compound; system; method; energy of formation [eV]
fluorite-type PtIn2; neutral In vacancy defect (Vac_In), 24-atom cell, In-rich growth conditions; MACE-MPA-0 (machine-learned potential); 1.81